| Compound | Space group | Case | Functional | Frequency below which heat is carried in 100 nm grains (50%) [cm-1] | Frequency below which heat is carried in 100 nm grains (90%) [cm-1] |
|---|---|---|---|---|---|
| cesium zirconium chloride | Fm-3m | for T = 300 K | r2SCAN+rVV10 | 30 | 107 |
| lutetium oxide | R-3c | for T = 600 K | r2SCAN | 70 | 163 |
| ordered Sr₃.₅Ca₀.₅PtO₆ | R32 | for T = 600 K | r2SCAN | 67 | 153 |
| Si₂Se | Cmcm | for T = 300 K | r2SCAN+rVV10 | 110 | 235 |
| Am₂Ge₂O₇ | Fd-3m | for T = 300 K | r2SCAN | 82 | 241 |
| CrSiSe₃ | R-3 | for T = 300 K | r2SCAN+rVV10 | 66 | 118 |
| calcium bismuth fluoride (Ca₂BiF) | P2₁/c | for T = 300 K | r2SCAN+rVV10 | 41 | 203 |
| BaPr2CuO5 | P4/mbm | at 600 K | r2SCAN | 79 | 386 |
| BaIn2(P2O7)2 | C2/c | at 600 K | r2SCAN | 59 | 332 |
| Zn2Si2SbAs3 | C2 | at 600 K | r2SCAN | 60 | 139 |
| CaZr(AsO₄)₂ | I-4m2 | for T = 300 K | r2SCAN | 99 | 221 |
| BaSr(CO3)2 | C2/c | at 300 K | r2SCAN | 47 | 127 |
| rhombohedral neodymium oxyfluoride | - | for T = 600 K | r2SCAN | 90 | 214 |
| gallium(III) sulfide | Imm2 | for T = 600 K | r2SCAN | 67 | 130 |
| SbBO₃ | P2₁/c | for T = 600 K | r2SCAN+rVV10 | 54 | 418 |
| Sm₂O₂Se | P-3m1 | for T = 600 K | r2SCAN | 88 | 143 |
| thallium barium uranium sulfide (TlBa₃US₆) | R-3c | for T = 300 K | r2SCAN+rVV10 | 39 | 167 |
| Ba₂MgAsP | Cmc2₁ | for T = 600 K | r2SCAN+rVV10 | 42 | 163 |
| cesium calcium sulfide (Cs₆CaS₄) | P6₃mc | for T = 300 K | r2SCAN+rVV10 | 20 | 58 |
| lanthanum lutetium beryllium sulfide (La₃LuBeS₇) | P6₃ | for T = 300 K | r2SCAN | 41 | 141 |
| Li₃Y(BO₃)₂ | P2₁/c | for T = 600 K | r2SCAN | 69 | 202 |
| SrCaY4S8 | R3m | at 300 K | r2SCAN+rVV10 | 52 | 147 |
| 2H delafossite cuprous chromite | - | for T = 300 K | r2SCAN+U | 168 | 301 |
| strontium calcium sulfide (SrCa₂S₃) | P-3m1 | for T = 600 K | r2SCAN | 105 | 200 |